Computed values

formula; case; functional; remark; result
reaction [Bi(H₂O₂)(OH)(H₂O)₄]²⁺ + HO₂⁻ ⇌ [Bi(HO₂)₂(H₂O)₄]⁺ + H₂O in aqueous solution; ligand, in any protonation state: peroxide; DLPNO-CCSD(T)/CBS//B3LYP-D4 plus ωB97M-V/SMD solvation with no outer waters; "the same calculation in ωB97M-V/SMD missed its lab check; the method's mean absolute error on like measurements is 9.5 log units"; log10 of the stability constant at 25 °C 20.0
reaction between neutral NH₃ and the [Cu(NH₃)(H₂O)₂]⁺ cation in water that yields [Cu(NH₃)₂]⁺ and releases 2 H₂O; -; ωB97M-V/SMD//B3LYP-D4 with 12 explicit outer waters; "this method missed its lab check; the method's mean absolute error on like measurements is 1.8 log units"; "log10 of the stability constant at 25 °C 5.8; ΔrG° at 25 °C -33.4 kJ mol⁻¹"
formation of the neutral aqueous complex [CrF₃(H₂O)₃] from [CrF₂(H₂O)₄]⁺ and F⁻ with release of H₂O; -; PBE0-D3(BJ)/SMD//B3LYP-D4 with 12 explicit outer waters; "the same calculation in ωB97M-V/SMD missed its lab check; the method's mean absolute error on like measurements is 2.2 log units"; log10 of the stability constant at 25 °C 2.4
Ni(C₂H₄NO₂)(H₂O)₄+ + C₂H₄NO₂- = Ni(C₂H₄NO₂)₂(H₂O)₂ + 2 H₂O (in aqueous solution); ligand, in any protonation state: glycinate; r²SCAN-D4/SMD//B3LYP-D4 with 12 explicit outer waters; "the same calculation in ωB97M-V/SMD missed its lab check; the method's mean absolute error on like measurements is 1.9 log units"; log10 of the stability constant at 25 °C 3.6
formation of [Ir(NH₃)₃(H₂O)₃]³⁺ from [Ir(NH₃)₂(H₂O)₄]³⁺ and NH₃ in water with loss of H₂O; -; ωB97M-V/SMD//B3LYP-D4 with 12 explicit outer waters; "this method missed its lab check; the method's mean absolute error on like measurements is 1.8 log units"; "log10 of the stability constant at 25 °C 11.8; ΔrG° at 25 °C -67.4 kJ mol⁻¹"
the aqueous equilibrium [SiF5(H2O)]⁻ + F⁻ ⇌ [SiF6]²⁻ + H2O; -; r²SCAN-D4/SMD//B3LYP-D4 with 12 explicit outer waters; "the same calculation in ωB97M-V/SMD missed its lab check; the method's mean absolute error on like measurements is 1.9 log units"; log10 of the stability constant at 25 °C -0.8
the aqueous equilibrium [Fe(H2O)6]³⁺ + CH5N ⇌ [Fe(CH5N)(H2O)5]³⁺ + H2O; ligand, in any protonation state: methylamine; PBE0-D3(BJ)/SMD//B3LYP-D4 with no outer waters; "the same calculation in ωB97M-V/SMD missed its lab check; the method's mean absolute error on like measurements is 8.8 log units"; log10 of the stability constant at 25 °C 7.5
formation of [Pd(NH₂OH)(H₂O)₃]²⁺ from [Pd(H₂O)₄]²⁺ and NH₂OH in aqueous solution with release of H₂O; ligand, in any protonation state: hydroxylamine; LC-ωPBE-D3(BJ)/SMD//B3LYP-D4 with no outer waters; "the same calculation in ωB97M-V/SMD missed its lab check; the method's mean absolute error on like measurements is 8.8 log units"; log10 of the stability constant at 25 °C 12.4
reaction [Co(H₂O)₆]²⁺ + CN⁻ ⇌ [Co(CN)(H₂O)₅]⁺ + H₂O in aqueous solution; ligand, in any protonation state: cyanide; PBE0-D3(BJ)/SMD//B3LYP-D4 with 12 explicit outer waters; "the same calculation in ωB97M-V/SMD missed its lab check; the method's mean absolute error on like measurements is 2.2 log units"; log10 of the stability constant at 25 °C 9.2
ligand substitution [Ru(H₂O)₆]³⁺ + C₆H₁₂NO₄⁻ → [Ru(C₆H₁₂NO₄)(H₂O)₂]²⁺ + 4 H₂O in water; ligand, in any protonation state: bicinate; PBE0-D3(BJ)/SMD//B3LYP-D4 with no outer waters; "the same calculation in ωB97M-V/SMD missed its lab check; the method's mean absolute error on like measurements is 8.8 log units"; log10 of the stability constant at 25 °C 33.0
the aqueous equilibrium [ZrF6]²⁻ + F⁻ ⇌ [ZrF7]³⁻; -; ωB97M-V/C-PCM//B3LYP-D4 with no outer waters; the same calculation in ωB97M-V/SMD missed its lab check; log10 of the stability constant at 25 °C -3.9
formation of [In(NH₃)₄(H₂O)₂]³⁺ from [In(NH₃)₃(H₂O)₃]³⁺ and NH₃ in water with loss of H₂O; -; ωB97M-V/SMD//B3LYP-D4 with no outer waters; "this method missed its lab check; the method's mean absolute error on like measurements is 8.1 log units"; "log10 of the stability constant at 25 °C 6.2; ΔrG° at 25 °C -35.2 kJ mol⁻¹"
the aqueous equilibrium [Fe(H2O)6]²⁺ + C2H3N3 ⇌ [Fe(C2H3N3)(H2O)5]²⁺ + H2O; ligand, in any protonation state: 1,2,4-triazole; PBE0-D3(BJ)/SMD//B3LYP-D4 with 12 explicit outer waters; "the same calculation in ωB97M-V/SMD missed its lab check; the method's mean absolute error on like measurements is 2.2 log units"; log10 of the stability constant at 25 °C 4.0
formation of [In(C₃H₁₁N₂)(OH)(H₂O)₄]³⁺ from [In(H₂O)₆]³⁺ and C₃H₁₀N₂ in water with loss of H₂O; ligand, in any protonation state: 1,3-diaminopropane; PBE0-D3(BJ)/SMD//B3LYP-D4 with 12 explicit outer waters; "the same calculation in ωB97M-V/SMD missed its lab check; the method's mean absolute error on like measurements is 2.2 log units"; log10 of the stability constant at 25 °C 13.1
the aqueous equilibrium [Cu(H2O)4]⁺ + S2O3²⁻ ⇌ [Cu(S2O3)(H2O)3]⁻ + H2O; ligand, in any protonation state: thiosulfate; PBE0-D3(BJ)/SMD//B3LYP-D4 with no outer waters; "the same calculation in ωB97M-V/SMD missed its lab check; the method's mean absolute error on like measurements is 8.8 log units"; log10 of the stability constant at 25 °C 16.4
substitution of C₂H₃O₂⁻ for H₂O in aqueous [In(H₂O)₆]³⁺ to form [In(C₂H₃O₂)(H₂O)₅]²⁺; ligand, in any protonation state: acetate; DLPNO-CCSD(T)/CBS//B3LYP-D4 plus ωB97M-V/SMD solvation with no outer waters; "the same calculation in ωB97M-V/SMD missed its lab check; the method's mean absolute error on like measurements is 9.5 log units"; log10 of the stability constant at 25 °C 13.5
the aqueous equilibrium [Cu(H2O)6]²⁺ + H2NSO3⁻ ⇌ [Cu(H2NSO3)(H2O)5]⁺ + H2O; ligand, in any protonation state: sulfamate; ωB97M-V/SMD//B3LYP-D4 with 12 explicit outer waters; "this method missed its lab check; the method's mean absolute error on like measurements is 1.8 log units"; "log10 of the stability constant at 25 °C 1.6; ΔrG° at 25 °C -9.4 kJ mol⁻¹"
conversion of aqueous [Hg(H₂O)₆]²⁺ to [Hg(C₂H₅NO₂)(OH)]⁺ with uptake of one C₂H₄NO₂⁻ and loss of 5 H₂O; ligand, in any protonation state: glycinate; ωB97M-V/C-PCM//B3LYP-D4 with no outer waters; the same calculation in ωB97M-V/SMD missed its lab check; log10 of the stability constant at 25 °C 21.2
conversion of aqueous [Zn(H₂O)₆]²⁺ to [Zn(C₇H₆N₂)(OH)(H₂O)₂]⁺ with uptake of one C₇H₅N₂⁻ and loss of 3 H₂O; ligand, in any protonation state: benzimidazole; ωB97M-V/SMD//B3LYP-D4 with no outer waters; "this method missed its lab check; the method's mean absolute error on like measurements is 8.1 log units"; "log10 of the stability constant at 25 °C 11.6; ΔrG° at 25 °C -66.3 kJ mol⁻¹"
formation of [Pt(NH₃)(H₂O)₃]²⁺ from [Pt(H₂O)₄]²⁺ and NH₃ in aqueous solution with release of H₂O; -; PBE0-D3(BJ)/SMD//B3LYP-D4 with 12 explicit outer waters; "the same calculation in ωB97M-V/SMD missed its lab check; the method's mean absolute error on like measurements is 2.2 log units"; log10 of the stability constant at 25 °C 13.8
the aqueous equilibrium [Pd(H2O)4]²⁺ + Cl⁻ ⇌ [PdCl(H2O)3]⁺ + H2O; -; PBE0-D3(BJ)/SMD//B3LYP-D4 with no outer waters; "the same calculation in ωB97M-V/SMD missed its lab check; the method's mean absolute error on like measurements is 8.8 log units"; log10 of the stability constant at 25 °C 18.0
ligand substitution [Sc(H₂O)₇]³⁺ + NO₃⁻ → [Sc(NO₃)(H₂O)₅]²⁺ + 2 H₂O in water; ligand, in any protonation state: nitrate; ωB97M-V/SMD//B3LYP-D4 with 12 explicit outer waters; "this method missed its lab check; the method's mean absolute error on like measurements is 1.8 log units; a species may have a lower form"; "log10 of the stability constant at 25 °C 3.0; ΔrG° at 25 °C -17.4 kJ mol⁻¹"
Cu(H₂O)₄+ + C₄H₄NO₂- = Cu(C₄H₄NO₂)(H₂O) + 3 H₂O (in aqueous solution); ligand, in any protonation state: succinimidate; ωB97M-V/SMD//B3LYP-D4 with 12 explicit outer waters; "this method missed its lab check; the method's mean absolute error on like measurements is 1.8 log units; a structure keeps a stray imaginary mode"; "log10 of the stability constant at 25 °C 8.2; ΔrG° at 25 °C -47.0 kJ mol⁻¹"
ligand substitution [Sc(H₂O)₇]³⁺ + HO₂⁻ → [Sc(HO₂)(H₂O)₅]²⁺ + 2 H₂O in water; ligand, in any protonation state: peroxide; r²SCAN-D4/SMD//B3LYP-D4 with no outer waters; "the same calculation in ωB97M-V/SMD missed its lab check; the method's mean absolute error on like measurements is 8.8 log units"; log10 of the stability constant at 25 °C 25.4
the aqueous equilibrium [Ru(H2O)6]³⁺ + C6H5O7³⁻ ⇌ [Ru(C6H5O7)(H2O)3] + 3 H2O; ligand, in any protonation state: citrate; ωB97M-V/SMD//B3LYP-D4 with 12 explicit outer waters; "this method missed its lab check; the method's mean absolute error on like measurements is 1.8 log units"; "log10 of the stability constant at 25 °C 20.2; ΔrG° at 25 °C -115.3 kJ mol⁻¹"
the aqueous equilibrium [Zn(H2O)6]²⁺ + C6H4N3⁻ ⇌ [Zn(C6H4N3)(H2O)5]⁺ + H2O; ligand, in any protonation state: benzotriazole; r²SCAN-D4/SMD//B3LYP-D4 with no outer waters; "the same calculation in ωB97M-V/SMD missed its lab check; the method's mean absolute error on like measurements is 8.8 log units"; log10 of the stability constant at 25 °C 7.2
formation of [Pb(NH₂OH)₂(H₂O)₄]²⁺ from [Pb(NH₂OH)(H₂O)₅]²⁺ and NH₂OH in aqueous solution with release of H₂O; ligand, in any protonation state: hydroxylamine; PBE0-D3(BJ)/SMD//B3LYP-D4 with 12 explicit outer waters; "the same calculation in ωB97M-V/SMD missed its lab check; the method's mean absolute error on like measurements is 2.2 log units"; log10 of the stability constant at 25 °C 1.5
formation of [Co(NH₃)₆]³⁺ from [Co(NH₃)₅(H₂O)]³⁺ and NH₃ in water with loss of H₂O; -; ωB97M-V/C-PCM//B3LYP-D4 with no outer waters; the same calculation in ωB97M-V/SMD missed its lab check; log10 of the stability constant at 25 °C 8.4
solution equilibrium Cl^- + [RhCl₅(H₂O)]^2- <=> [RhCl₆]^3- + H₂O with water as the solvent; -; PBE0-D3(BJ)/SMD//B3LYP-D4 with no outer waters; "the same calculation in ωB97M-V/SMD missed its lab check; the method's mean absolute error on like measurements is 8.8 log units"; log10 of the stability constant at 25 °C -1.9
conversion of aqueous [Hg(H₂O)₆]²⁺ to [Hg(C₂H₅NO₂)(OH)(H₂O)]⁺ with uptake of one C₂H₄NO₂⁻ and loss of 4 H₂O; ligand, in any protonation state: glycinate; ωB97M-V/SMD//B3LYP-D4 with 12 explicit outer waters; "this method missed its lab check; the method's mean absolute error on like measurements is 1.8 log units"; "log10 of the stability constant at 25 °C 7.4; ΔrG° at 25 °C -42.1 kJ mol⁻¹"
the aqueous equilibrium [Al(H2O)6]³⁺ + C2H3O3⁻ ⇌ [Al(C2H3O3)(H2O)4]²⁺ + 2 H2O; ligand, in any protonation state: glycolate; LC-ωPBE-D3(BJ)/SMD//B3LYP-D4 with no outer waters; "the same calculation in ωB97M-V/SMD missed its lab check; the method's mean absolute error on like measurements is 8.8 log units"; log10 of the stability constant at 25 °C 12.3
conversion of aqueous [Cu(H₂O)₆]²⁺ to [Cu(C₃H₄N₂)(OH)(H₂O)₃]⁺ with uptake of one C₃H₃N₂⁻ and loss of 2 H₂O; ligand, in any protonation state: imidazole; r²SCAN-D4/SMD//B3LYP-D4 with 12 explicit outer waters; "the same calculation in ωB97M-V/SMD missed its lab check; the method's mean absolute error on like measurements is 1.9 log units"; log10 of the stability constant at 25 °C 16.7